Computed values

B3LYP-D4/C-PCM gives the first intermediate in the aqueous cleavage of the Si-P bond of SiH2(OH)-PH2 (a cluster model of phosphorus-doped silicon) by water (helped by H3PO4) (3 further explicit waters, etchant at 1 mol/L, associative path; at this point: with the bond whole) a Si–P(leaving group) distance of 2.314 Å.